First-principles data

An In atom (bonded to 6 O; 2.55 Å from the defect) at interstitial H (charge +1; as a hydroxyl; nearest metals In at 2.5 Å, Zn at 2.5 Å, In at 2.6 Å, In at 2.8 Å and In at 3.0 Å) in amorphous mixed oxide of indium, gallium and zinc in the atomic proportions 4:1:1 was studied in LAK on r2SCAN geometries (remark: such values missed their lab check, which had only other elements; a learned potential made the glass), where its quadrupole coupling C_Q of ¹¹⁵In equals -299 MHz.
Within r2SCAN meta-GGA, an In atom (bonded to 5 O; to 6 O without the defect; 1.80 Å from the defect) at an O vacancy (charge +2; the missing O was bonded to 4 In; nearest metals In at 1.8 Å, In at 2.3 Å, In at 2.5 Å, In at 2.8 Å and Ga at 3.5 Å) in a-InGaO (In:Ga = 2:1) (remark: such values missed their lab check, which had only other elements; a learned potential made the glass; includes a lasting rearrangement of the glass) is found to have a quadrupole coupling C_Q of ¹¹⁵In of 194 MHz and a field-gradient asymmetry η of 0.56.